Simulation summary

compound  symmetry  case  method  remark  result
BiIn2Te3  Immm  (105) surface  RPBE  -  E_surf 0.07 J/m2
chalcopyrite BeSnP2  -  -  r²SCAN  -  calculated direct band gap 1.38 eV
rhombohedral barium arsenate  No. 166  -  HSE  -  calculated Eg 6.28 eV
orthorhombic Sc3As2Se  No. 71  -  r²SCAN  100% if the elements aren't told apart  percentage of total facet area from the dominant form in the equilibrium morphology 66 %
1T-manganese diselenide  No. 164  (0001) facet  r²SCAN  on (0001), next to Se  r2SCAN E_act for surface dissociation of H2 (gas-phase initial state) 1.655 eV; transition-state (TS) energy for H2 splitting at the r2SCAN level 1.65 eV; E_ads(dissociated H2, adjacent fragments, r2SCAN) 1.23 eV
orthorhombic SrNiSn2  No. 63  -  r2SCAN+rVV10  -  calculated Eg 0.00 eV
orthorhombic Sc5WRu6  No. 65  N_i  r²SCAN  -  binding energy of a single interstitial N atom 1.06 eV; ΔV on adding one N atom 8.4 Å³; M_tot(host cell + one N atom) − M_tot(host cell) 0.00 μB
orthorhombic Hf2Ni3Al5  No. 36  (010) facet, NM calculation  r²SCAN  -  WF 4.21 eV
hcp hafnium  No. 194  (11-23) facet  r²SCAN  -  E_surf 2.22 J/m2
Co4SnSb12  Im-3  -  r²SCAN  -  atomic volume 22.4 Å³/atom
orthorhombic Bi2TiO5  No. 36  V_Bi (q = 0), μ_Bi at the Bi-rich limit  r2SCAN+rVV10  -  formation energy 6.21 eV
Zn7In8Al8SnO32  Fmm2  (110) surface  r²SCAN  -  E_surf 1.04 J/m2
orthorhombic Ag2GeSe2S  No. 36  -  HSE  -  calculated Eg 1.07 eV
triclinic Ba8SrAu4TaO16  No. 1  -  r²SCAN  -  atomic volume 18.3 Å³/atom
GdBiS3  R3c  -  r²SCAN  -  calculated Eg 2.04 eV
monoclinic Fe8PdGa7Te8O48  No. 5  -  HSE  -  calculated Eg 1.87 eV
hexagonal Ra3Se2O9  No. 194  -  r²SCAN  -  atomic volume 15.1 Å³/atom
Zr2TaTe6  C2/m  -  optB86b-vdW  -  enthalpy of formation -0.69 eV per atom
CaGeN  P-3m1  -  r²SCAN  -  enthalpy of formation -0.76 eV per atom
monoclinic Hf5ZrN6  No. 12  (10-1) facet  r²SCAN  -  WF 2.14 eV
triclinic Pd13S2  No. 2  -  r2SCAN+rVV10  -  calculated Eg 0.00 eV
orthorhombic Ti12Al12Si12H  No. 38  NM calculation  r²SCAN  -  atomic volume 14.5 Å³/atom
tetragonal Bi2OSe2  No. 129  -  r2SCAN+D4  -  modulus of elasticity in shear 23 GPa; elastic modulus (E) 63 GPa
tetragonal ordered Rb2Se0.5S0.5  No. 123  -  r2SCAN+rVV10  -  bulk modulus B0 17 GPa
CaFe2I8  P-3m1  -  r²SCAN  -  enthalpy of formation -0.73 eV per atom
paranatrolite (Na2Al2Si3O10·3H2O)  -  -  G₀W₀@r2SCAN  -  calculated Eg^dir (G0W0+SOC) 8.38 eV; calculated G0W0+SOC direct–fundamental gap difference 0.00 eV
monoclinic ordered Cu2Mg0.125Cd0.875SiS4  No. 8  (010) facet  r²SCAN  -  E_surf 0.62 J/m2
cubic Ca7Ce8Re8MnH48  No. 216  -  HSE  -  calculated Eg 2.50 eV
Ca4Al6O13  I-43m  (110) surface  r²SCAN  -  E_surf 1.34 J/m2
LaPd2In2  P21/m  (013) surface  r²SCAN  -  WF 3.63 eV
orthorhombic silver selenate  No. 70  -  r²SCAN  -  bulk modulus B0 63 GPa
Ti4Zn2N  Fd-3m  (100) surface  r²SCAN  -  E_surf 2.12 J/m2